Task: estimate the DFT (r2SCAN) result for orthorhombic HoRhSi (Pnma).
Answer: nearest neighbours (Rh–Si) 2.46 Å and nearest neighbours (Ho–Rh) 2.94 Å

Task: estimate the DFT (r2SCAN) result for hexagonal ScCoSn (P6̄2m).
Answer: nearest neighbours (Co–Sn) 2.64 Å and nearest neighbours (Sc–Co) 2.82 Å

Q: What does r2SCAN+U give for monoclinic K₂Mn(SO₄)F₃ (P2₁/c)?
A: The nearest neighbours (S–O) is 1.46 Å, the nearest neighbours (Mn–F) is 1.82 Å and the nearest neighbours (K–O) is 2.68 Å.

Q: What does r2SCAN+U give for triclinic Cs₂AgFe₃F₁₂ (P1̄)?
A: The nearest neighbours (Fe–F) is 1.87 Å, the nearest neighbours (Ag–F) is 2.44 Å and the nearest neighbours (Cs–F) is 2.92 Å.

Q: What does DFT (r2SCAN) give for tetragonal CaYAuGa (P4mm)?
A: The nearest neighbours (Y–Au) is 3.03 Å, the nearest neighbours (Y–Ga) is 3.08 Å and the nearest neighbours (Ca–Au) is 3.20 Å.

Task: estimate the r2SCAN+rVV10 result for orthorhombic C₈H₄IMnO₃ (P2₁2₁2₁).
Answer: nearest neighbours (H–C) 1.08 Å, nearest neighbours (C–O) 1.15 Å, nearest neighbours (C–C) 1.42 Å, nearest neighbours (Mn–C) 1.76 Å and nearest neighbours (C–I) 2.08 Å

Task: estimate the DFT (r2SCAN) result for tetragonal Y₄PdIn₃ (P4/mmm).
Answer: nearest neighbours (Y–Pd) 3.03 Å and nearest neighbours (Y–In) 3.27 Å

Task: estimate the DFT (r2SCAN) result for cubic RhCu₇ (Fm3̄m).
Answer: nearest neighbours (Cu–Cu) 2.56 Å and nearest neighbours (Rh–Cu) 2.56 Å